{"compound": "SnZrO3", "space_group": "P4mm", "system": "+0.5% uniaxial strain along [110]", "method": "MACE-MPA-0+D3(BJ) (machine-learned potential)", "strain energy [meV atom⁻¹]": 0.143, "stress along the uniaxial loading direction (positive for tension) [GPa]": 0.621}
{"compound": "MoNbS4", "space_group": "P-6m2", "method": "rev-vdW-DF2", "reflectance at 589 nm [%]": 36.86, "refractive index at a wavelength of 589 nm": 3.998, "extinction coefficient κ (λ = 589 nm)": 0.591, "refractive index at a wavelength of 193 nm": 1.538, "extinction coefficient κ (λ = 193 nm)": 2.267}